Task: estimate the optB88-vdW result for ordered Sn<sub>1.5</sub>Ge<sub>3.5</sub>Pb (Cm).
Answer: formation energy 0.16 eV per atom

Q: What does PBEsol+SOC give for C15 UAl<sub>2</sub>?
A: The magnetic moment is 0.63 μB per atom.

Q: What does PBEsol give for K<sub>2</sub>SrNb<sub>2</sub>O<sub>7</sub> (I4/mmm)?
A: The formation energy is -2.75 eV per atom.

Q: What does PET-OMat-S (machine-learned potential) give for LaCoGe<sub>6</sub> (P4/mmm)?
A: The formation energy is -0.20 eV per atom.

Task: estimate the LDA result for TaRhCoZn (F-43m).
Answer: magnetic moment 0.00 μB per atom

Q: What does TASK give for FeCo2B (Pnma) (+1% biaxial strain in the (100) plane) (remark: doubtful: the run may have ended in a false, metastable or unconverged electronic or spin state)?
A: The magnetic moment is 1.41 μB per atom.

Q: What does PET-OMat-S (machine-learned potential) give for MgIn<sub>2</sub>SnN<sub>4</sub> (I-42m)?
A: The elastic constant C44 is 86.07 GPa, the Poisson's ratio (Hill average) is 0.285, the longitudinal speed of sound in a polycrystal is 5.815 km/s, the transverse speed of sound in a polycrystal is 3.190 km/s and the elastic Debye temperature is 427.2 K.

Task: estimate the vdW-DF-C09 result for Co<sub>6</sub>NiTa<sub>2</sub>V<sub>2</sub> (P3m1) (remark: doubtful: it includes the strain energy of another functional's geometry).
Answer: formation energy -0.12 eV per atom

Q: What does PBEsol give for ordered Zn<sub>0.5</sub>Cd<sub>0.5</sub>S<sub>0.5</sub>Se<sub>0.25</sub>Te<sub>0.25</sub> (Fmm2)?
A: The volume is 24.8 Å³ per atom.

Q: What does r²SCAN give for kyanite (Al<sub>2</sub>SiO<sub>5</sub>) ([100] axis strained uniaxially by -2.4%)?
A: The electron effective mass is 0.42 electron masses.

Q: What does r²SCAN give for CdZn<sub>3</sub>GeO<sub>6</sub> (R3m)?
A: The density is 6.051 g/cm³, the mean distance to the nearest neighbour is 1.975 Å, the lattice constant a is 3.267 Å, the lattice constant c is 42.51 Å and the mean distance from the Ge site to its 7 nearest neighbours is 2.055 Å.

Q: What does PBEsol+DMFT give for CoPd<sub>4</sub>Ni<sub>2</sub>Cu (P4mm)?
A: The largest lasting moment of a d shell in the paramagnet is 1.849 μB and the largest instantaneous moment of a d shell is 1.980 μB.